DFT results

ordered Mg₀.₇₅Zn₀.₂₅O(100) (P4/nmm, #129), 4.5 Å thick film / HISS / E_vac − E_VBM: 5.25 eV
Ga2 O4 Sn1 (Ama2, #40), N_O (site 1 of 3), on 1 of 24 sublattice sites / r2SCAN+rVV10 / total spin moment per cell: 1 μB / largest atomic spin magnetic moment: 0.372 μB
Br1 H2 I3 Y2 (P3m1, #156), neutral Liᵢ, 32-atom supercell, referenced to the pure elements / PET-OMat-S+D3(BJ) (machine-learned potential) / defect formation enthalpy ΔHf: -0.53 eV
Cr2 N2 Ti1 W1 (P4mm, #99), S_N (next to 1 Cr, 1 Ti and 4 W), on 1 of 8 sublattice sites / r2SCAN+rVV10 / substitutional energy: 3.91 eV